Q: What does PBEsol give for Fe3 V1 Zr2 (No. 166) (magnetic moments in a 120° arrangement)?
A: The total magnetic moment per atom is 0.00 μB/atom.

Q: What does LDA give for Co2 Ni1 Pd1 (No. 129)?
A: The total magnetic moment per atom is 1.07 μB/atom.

Q: What does LDA give for Cu3 Ti2 (No. 129) ([100]–[001] shear strain: +3.38%)?
A: The total magnetic moment per atom is 0.00 μB/atom.

Task: estimate the AM05+SOC result for CrPd2PtNi4 (P4/mmm) (remark: not the ground state).
Answer: total magnetic moment per atom 0.15 μB/atom